Task: estimate the DFT (r2SCAN) result for TaPt4Zn3 (P4/mmm).
Answer: formation energy from the elements -0.65 eV atom⁻¹

Task: estimate the DFT (r2SCAN) result for Ru2Rh5Pt2 (P-1).
Answer: DOS(EF) (with SOC) 1.12 per eV per atom and spin-orbit-corrected cohesive energy E_coh 5.43 eV atom⁻¹

Task: estimate the DFT (r2SCAN) result for Ta4GaC2 (Cmcm).
Answer: K0 250 GPa

Q: What does DFT (r2SCAN) give for FrCr3S5 (C2/m)?
A: The effective hole mass along a direction tilted 10° from the c axis is 1.6 m₀, the hole effective mass along the b axis is 3.9 m₀ and the mh at 10° to the (100) plane normal is 4.0 m₀.

Q: What does GW (G₀W₀@r2SCAN) give for LiMgAlF6 (P321)?
A: The calculated minimum direct energy gap is 13.58 eV, the VBM quasiparticle weight Z is 0.84 and the renormalisation factor Z at the conduction-band minimum is 0.90.

Task: estimate the DFT (r2SCAN) result for Y2Au3Al4Sn (P-4m2).
Answer: worst-axis ρ0λ 33.3 ×10⁻¹⁶ Ω m²

Task: estimate the r2SCAN + spin-orbit coupling result for Heusler Co2TiSn (Fm-3m).
Answer: μ_orb of Co (spins ∥ a) 0.035 Bohr magnetons and μ_orb of Ti (spins ∥ a) -0.009 Bohr magnetons

Q: What does r2SCAN shifted to the HSE06 gap give for Tl2SnF4 (P21/m)?
A: The principal index of refraction at λ = 589 nm with vibration direction 53° from c is 2.00, the index of refraction at 28° to the a-axis for a wavelength of 589 nm is 2.05 and the RI at 589 nm (along b) is 2.16.

Q: What does r2SCAN shifted to the HSE06 gap give for RbGaH2AsO4F3 (C2/c)?
A: The energy at which direct absorption first reaches 1 per micrometre is 7.06 eV, the calculated absorption onset relative to the band gap is 0.45 eV, the energy at which direct absorption first reaches 10 per micrometre is 7.65 eV, the α_direct at λ = 589 nm is 0.00 per μm and the ideal PCE at 0.5 μm absorber thickness (direct transitions only) is 0.0 %.

Q: What does DFT (r2SCAN) give for Ba6Au3P (P21/c)?
A: The worst-axis ρ0λ is 95.8 ×10⁻¹⁶ Ω m².

Q: What does r2SCAN+rVV10 give for AgBi3 (Imm2)?
A: The unscreened intraband plasma energy is 6.07 eV, the lowest bare plasma energy over all polarisations is 4.92 eV, the lowest plasmon energy ħω_pl is 12.11 eV, the −ε′/ε″ (633 nm) is 0.61, the fraction of incident sunlight absorbed by an opaque specimen is 28 % and the luminous transmittance T_lum for a 10 nm thin film is 17 %.

Task: estimate the DFT (r2SCAN) result for δ-TaN (Fm-3m).
Answer: reflectance at a wavelength of 450 nm 91 %, reflectance at a wavelength of 550 nm 90 %, reflectance at a wavelength of 633 nm 93 % and reflectance at a wavelength of 650 nm 94 %

Task: estimate the r2SCAN+U result for Ti2O3 (Cm).
Answer: average Bader charge of Ti 2.03 e and average Bader charge of O -1.35 e

Task: estimate the hybrid DFT (HSE06) result for disodium diselenide (P63/mmc).
Answer: calculated minimum direct energy gap 1.42 eV, calculated band gap with SOC 1.27 eV and calculated minimum direct band gap with spin-orbit coupling 1.27 eV

Task: estimate the hybrid DFT (HSE06) result for Rb2HgSnTe4 (I-42m).
Answer: calculated minimum direct energy gap 1.58 eV, calculated band gap with SOC 0.99 eV and calculated minimum direct band gap with spin-orbit coupling 1.50 eV

Q: What does DFT (r2SCAN) give for Hf5IrZn4 (P4/mmm)?
A: The Hf–Ir nearest-neighbor distance is 2.82 Å and the Hf–Zn nearest-neighbor distance is 2.83 Å.

Task: estimate the DFT (r2SCAN) result for CaLaNi4Ge2 (P-6m2).
Answer: La quadrupolar coupling magnitude 80.2 MHz, highest zero-field quadrupole resonance frequency of the La nuclei 17.2 MHz, Vzz(Ge) 10.8 ×10²¹ V/m², electric field gradient asymmetry η at the germanium nucleus 0.00, Ge quadrupolar coupling magnitude 51.4 MHz and highest zero-field quadrupole resonance frequency of the Ge nuclei 8.57 MHz

Task: estimate the hybrid DFT (HSE06) result for CdNiF4 (Cmmm).
Answer: maximum absolute local magnetic moment on Ni (atomic-sphere integration) 1.76 Bohr magnetons

Task: estimate the DFT (r2SCAN) result for MgCoGe (P4/nmm).
Answer: shear elastic modulus 56.9 GPa, Young's modulus E 141 GPa, Poisson's coefficient ν 0.24, ρ_calc 5.69 g/cm3, hydrostatic bulk modulus 88.5 GPa and universal anisotropic index 0.35

Q: What does r2SCAN+rVV10 give for Co(NH3)3(CN)3 (R-3)?
A: The average Bader charge of Co is 1.16 e, the average Bader charge of C is 0.87 e, the average Bader charge of N is -1.30 e and the average Bader charge of H is 0.45 e.

Task: estimate the r2SCAN + spin-orbit coupling result for Li2ScReN4 (I212121).
Answer: spin-orbit-induced spin splitting in the valence band 0.00 meV and conduction band spin-splitting energy 79 meV

Task: estimate the DFT (r2SCAN) result for Ti4C2ON (P2/m).
Answer: plasma energy 5.25 eV, √⟨v_F²⟩ 5.44 ×10⁵ m/s, ρ·λ 10.2 ×10⁻¹⁶ Ω m², min. plasma freq. 4.30 eV, ωp,max 5.80 eV and ρλ along the most favorable axis 8.54 ×10⁻¹⁶ Ω m²

Q: What does r2SCAN+U give for LiCuMnO4 (Imma)?
A: The Mn–O nearest-neighbor distance is 1.89 Å, the Li–O nearest-neighbor distance is 1.93 Å and the Cu–O nearest-neighbor distance is 1.97 Å.

Task: estimate the r2SCAN+rVV10 result for C16H15NO5 (P21).
Answer: convex hull distance ΔE_hull 259 meV atom⁻¹, cohesive energy (E_coh) 5.03 eV atom⁻¹ and ρ_calc 1.47 g/cm3